First-principles data

hydroxylated m-ZrO2(-111) (4.5 bridging OH nm⁻²), reaction O-H* + Hf(NEtMe)4 → O-Hf(NEtMe)3* + HNEtMe (first ligand exchange), 1.33 nm² slab cell by HSE06-D3(BJ)//r²SCAN+rVV10 (remark: r2SCAN+rVV10 missed its lab check on barriers; crowded by its periodic images) → forward reaction barrier from the adsorbed state 0.31 eV, TS energy vs. separated reactants -2.15 eV, reverse activation barrier measured from the adsorbed final state 0.93 eV
α-cristobalite SiO2(101) with 4.9 Q3 silanols (single Si-OH) per nm², reaction O-MoCl4* + iPrOH → O-MoCl3(OiPr)* + HCl (co-reactant's ligand exchange; following O-H* + MoCl5 → O-MoCl4* + HCl; the grafted Mo is bonded to one O of the surface), 1.63 nm² slab cell by HSE06-D3(BJ)//r²SCAN+rVV10 (remark: r2SCAN+rVV10 missed its lab check on barriers) → forward reaction barrier from the adsorbed state 0.89 eV, TS energy vs. separated reactants -0.21 eV, reverse activation barrier measured from the adsorbed final state 0.02 eV, overall energy barrier including desorption (largest rise from any state to a later one) 1.21 eV
otherwise clean Ge(001)-2×1 under −1.5% in-plane strain, reaction PH2* → PH* + H* (decomposition of an adsorbed fragment; the group's H moves to a surface Ge atom that is two bonds from its site, and its P atom bonds to a surface Ge atom that is two bonds from its site) at the two atoms of one dimer (Ge-PH2 and Ge-H), 2.48 nm² slab cell by RPBE//r²SCAN+rVV10 (remark: r2SCAN+rVV10 missed its lab check on barriers; a state with two lone dangling bonds may have a lower, spin-polarized form; its electronic state is in doubt; the path was followed in a higher electronic state) → energy barrier 1.36 eV, reverse barrier 0.60 eV
hydrogenated amorphous silicon, with 10% H (modelled as H12Si108), reaction Si-Si + H2 → Si-H + H-Si of one molecule with one Si-Si bond, at the bond with the lowest transition state found by r²SCAN+rVV10 (remark: barely checked against measurements; a learned potential made the glass; probably about 0.2 eV too low, to judge by coupled cluster on molecules) → ΔE‡ relative to the molecule's lowest minimum beside the bond 0.64 eV
a-Si3N4 with an areal density of 4.3 per nm² for NH2 and 4.3 per nm² for NH, reaction N-H* + Mo(NtBu)2(NMe2)2 → N-Mo(NtBu)2(NMe2)* + HNMe2 (Mo(NtBu)2(NMe2)2 = bis(tert-butylimido)bis(dimethylamido)molybdenum), lateral cell area: 2.33 nm² by rev-vdW-DF2//r²SCAN+rVV10 (remark: r2SCAN+rVV10 missed its lab check on barriers; its edge-sharing tetrahedra may be unusually reactive; one patch of a glass that a learned potential made; the slab has a lower form) → transition-state energy relative to the adsorbed state 0.70 eV, apparent activation energy relative to the separated reactants -0.23 eV
Si0.5Ge0.5(100), with OH on each dimer's Si and H on its Ge, on alternate sides of the row, etch step (*Ge)(*GeH)(*Si)Si(OH) + HCl(g) → (*Ge)(*GeH)SiCl(OH) + *SiH (HCl breaking the Si-Si back bond), at the Si that starts bonded to O at 1.66, Si at 2.36, Ge at 2.40 and Ge at 2.47 Å, whose 2.36 Å bond breaks, 1.22 nm² cell by r²SCAN+rVV10 (remark: this method missed its lab check on barriers; a lower path may exist; one random arrangement of the alloy) → ΔE‡ relative to the adsorbed reactants 1.36 eV, ETS (relative to separated reactants) 0.87 eV, reverse barrier 1.52 eV
H-passivated Si(100)-2×1 with each dimer atom bonded to one H, reaction Si-H* + MoO2Br2 → Si-(MoO2Br2·H)*, lateral cell area: 1.18 nm² by rev-vdW-DF2//r²SCAN+rVV10 (remark: r2SCAN+rVV10 missed its lab check on barriers) → transition-state energy relative to the adsorbed state 0.70 eV, apparent activation energy relative to the separated reactants 0.29 eV
otherwise uncovered (10-10) surface of GaN, reaction NH3(g) + H* → NH2* + H2(g) (exchange with a surface group; the molecule's H atom bonds to the surface group's H atom, and the rest of the molecule stays on the surface) at a surface Ga atom, 1.32 nm² slab cell by RPBE//r²SCAN+rVV10 (remark: not checked against measurements) → forward reaction barrier from the adsorbed state 1.67 eV, TS energy vs. separated reactants 0.59 eV, reverse activation barrier measured from the adsorbed final state 0.54 eV
a-InGaZnO4 (6.9 OH/nm²), reaction O-H* + MoO2Cl2 → O-MoOCl2(OH)*, lateral cell area: 1.16 nm² by r²SCAN+rVV10 (remark: this method missed its lab check on barriers; a lower path may exist; one patch of a glass that a learned potential made; the adsorbed molecule has a nearly broken bond; the slab has a lower form) → transition-state energy relative to the adsorbed state 0.86 eV
amorphous Ta2O5 with 4.7 OH per nm², reaction Hf(NEtMe)4 → Hf(NEtMe)3* + NEtMe* (Hf(NEtMe)4 = tetrakis(ethylmethylamido)hafnium), 1.27 nm² cell by ωB97M-V//r²SCAN+rVV10 (remark: r2SCAN+rVV10 missed its lab check on barriers; crowded by its periodic images; one patch of a glass that a learned potential made; other bonds change too; the slab has a lower form) → transition-state energy relative to the adsorbed state 0.75 eV
amorphous silicon oxycarbide with 9% C and no H (modelled as Si42C10O64), reaction Si-O + NH3 → Si-NH2 + H-O of one molecule with one Si-O bond, at the bond with the lowest transition state found by PBE0-D3(BJ) on r²SCAN+rVV10 geometries (remark: barely checked against measurements; the glass is a bond-switching model; probably about 0.2 eV too low, to judge by coupled cluster on molecules; includes the molecule's move from another atom, where it may react more easily) → ΔE‡ relative to the molecule's lowest minimum beside the bond 0.66 eV
amorphous Al2O3 with 7.2 OH per nm², reaction OH* + PhCOOH → C7H5O2* + H2O (PhCOOH = benzoic acid), 1.11 nm² cell by rev-vdW-DF2//r²SCAN+rVV10 (remark: r2SCAN+rVV10 missed its lab check on barriers; a lower path may exist; an unconfirmed saddle; includes a surface proton's move; one patch of a glass that a learned potential made; the slab has a lower form) → transition-state energy relative to the adsorbed state 0.45 eV